Simulation summary

Calculations on fcc iridium (at the r2SCAN equilibrium geometry) with PBEsol + Boltzmann transport with a constant mean free path (remark: the same calculation in r2SCAN missed its lab check; the mean Hall coefficient's sign depends on the scattering that is assumed) yield an ordinary weak-field Hall coefficient at 295 K (negative if electron-like) of -0.107 ×10⁻¹⁰ m³/C.

With r²SCAN + spin-orbit coupling + Boltzmann transport with a constant mean free path, we obtain for rhombohedral YMo6Se8 [R-3, No. 148] (at the r2SCAN equilibrium geometry) (remark: the same calculation in r2SCAN missed its lab check; the mean Hall coefficient's sign depends on the scattering that is assumed; so anisotropic that a polycrystal's value can lie far from the mean) an ordinary weak-field Hall coefficient at 295 K (negative if electron-like) (field along a) of 9.54 ×10⁻¹⁰ m³/C, an ordinary weak-field Hall coefficient at 295 K (negative if electron-like) (field along c) of -18.0 ×10⁻¹⁰ m³/C and an ordinary weak-field Hall coefficient at 295 K (negative if electron-like) (averaged over directions) of 0.374 ×10⁻¹⁰ m³/C.

Calculations on cubic rhenium monosilicide [P213, No. 198] (at the r2SCAN equilibrium geometry) with HSE06 + Boltzmann transport with a constant relaxation time (remark: the same calculation in r2SCAN missed its lab check on Hall coefficients for a constant mean free path; the mean Hall coefficient's sign depends on the scattering that is assumed) yield an ordinary weak-field Hall coefficient at 295 K (negative if electron-like) of -0.426 ×10⁻¹⁰ m³/C.

With r²SCAN + Boltzmann transport with a constant mean free path, we obtain for rhombohedral Rh3Te8 [R-3, No. 148] (at the r2SCAN equilibrium geometry) (remark: this method missed its lab check; without dispersion, so weakly bound layers or chains may lie too far apart; so anisotropic that a polycrystal's value can lie far from the mean) an ordinary weak-field Hall coefficient at 295 K (negative if electron-like) (field along a) of -18.4 ×10⁻¹⁰ m³/C, an ordinary weak-field Hall coefficient at 295 K (negative if electron-like) (field along c) of -15.6 ×10⁻¹⁰ m³/C and an ordinary weak-field Hall coefficient at 295 K (negative if electron-like) (averaged over directions) of -17.4 ×10⁻¹⁰ m³/C.